crystal & symmetry & theory & remark & result & expt. \\
\hline
zinc selenide & P4/nmm, #129 & PBE+D3(BJ) & - & shear modulus (VRH average) 21.07 GPa; aggregate Young's modulus Y (VRH) 51.42 GPa; energy relative to wurtzite 161.6 meV atom⁻¹; νH 0.220 & ZnSe (F-43m): shear modulus = 29.1 GPa, Young's modulus = 70 GPa (CVD material); ZnSe (sphalerite, F-43m): Poisson's ratio = 0.28 (CVD material) \\
ordered KTa0.5Nb0.5O3 & Pmm2, #25 & DFT-PBEsol & doubtful: it includes the strain energy of another functional's geometry & ΔHf -2.71 eV per atom & - \\